Hf4SnS10 (C2/m), nanosheet, number of layers: 2 | optB88-vdW | ionization potential 6.52 eV
MgLa2Sn9 (P4/mmm), neutral Mg-on-Sn antisite (site 2 of 4), 24-atom cell | r2SCAN | mean outward shift of the defect site's first shell of neighbours -0.001 Å | largest shift of a host atom 0.124 Å